Within PBE+D3(BJ), a sheet of In2Sb2Se3Te3 [Cm] (2 layers) is found to have a cleavage energy of 0.4 J/m².
Within DFT (PBE), a (11-20)-oriented surface of HfNbCN [P3m1] (9.3 Å film) is found to have a N(E) within ~0.2 eV of E_F of 0.527 states/eV per atom.